Q: What does DFT-r2SCAN give for Pu2CeCa3N6 [C2/m]?
A: The formation energy from the elements is -1.48 eV atom⁻¹.

Q: What does r2SCAN+rVV10 give for Ti2AsSe2 [R-3m]?
A: The formation energy from the elements is -1.19 eV atom⁻¹.

Q: What does DFT-r2SCAN give for Li2CuAsO4 [Pmn21]?
A: The formation energy from the elements is -1.63 eV atom⁻¹.

Q: What does DFT-r2SCAN give for Sc5Sb3N [P6_3/mcm]?
A: The formation energy from the elements is -1.23 eV atom⁻¹.